Computed values

At the r2SCAN+rVV10 level, the vanadium molybdenum selenide V2MoSe6 (space group #187) (ε = +2% along [11-20], all other strain components zero) shows a calculated band gap of 0.00 eV.

According to r2SCANh, MgK2SiTeSe3 (space group Cm) has a calculated band gap of 3.17 eV.